Simulation summary

Within r2SCAN meta-GGA, Nd2B8O15 in P2/c is found to have an elastic constant (C46) of 17.7 GPa.

Within r2SCAN meta-GGA, RuTiSr3O7 in I4mm, No. 107 is found to have an elastic constant (C11) of 319 GPa, an elastic constant (C12) of 77.0 GPa, an elastic constant (C13) of 88.5 GPa, an elastic constant (C33) of 276 GPa, an elastic constant (C44) of 74.8 GPa and an elastic constant (C66) of 83.1 GPa.

ZnPt5Ge in P4/mmm, No. 123 was studied in r2SCAN meta-GGA, where its elastic constant (C11) equals 293 GPa, its elastic constant (C12) equals 195 GPa, its elastic constant (C13) equals 172 GPa, its elastic constant (C33) equals 271 GPa, its elastic constant (C44) equals 84.0 GPa and its elastic constant (C66) equals 111 GPa.

Hf3TiN2 in Amm2 was studied in r2SCAN meta-GGA (remark: elastically unstable), where its elastic constant (C11) equals 414 GPa, its elastic constant (C12) equals 111 GPa, its elastic constant (C13) equals 104 GPa, its elastic constant (C22) equals 392 GPa, its elastic constant (C23) equals 112 GPa and its elastic constant (C33) equals 367 GPa.

Within r2SCAN meta-GGA, SnPdSc2 in P21/m, No. 11 is found to have an elastic constant (C44) of 56.3 GPa, an elastic constant (C55) of 34.0 GPa, an elastic constant (C66) of 67.7 GPa, an elastic constant (C15) of 19.5 GPa, an elastic constant (C25) of 0.7 GPa and an elastic constant (C35) of -8.7 GPa.

B1 holmium antimonide was studied in r²SCAN+rVV10, where its elastic constant (C11) equals 170 GPa, its elastic constant (C12) equals 17.8 GPa and its elastic constant (C44) equals 29.4 GPa.

CuPd2Mg4 in R-3m, No. 166 was studied in r2SCAN meta-GGA, where its elastic constant (C11) equals 117 GPa, its elastic constant (C12) equals 66.3 GPa, its elastic constant (C13) equals 52.3 GPa, its elastic constant (C33) equals 101 GPa, its elastic constant (C44) equals 23.9 GPa and its elastic constant (C14) equals -4.4 GPa.

Within r2SCAN meta-GGA, In2ScY6 in C2/m, No. 12 is found to have an elastic constant (C46) of 1.1 GPa.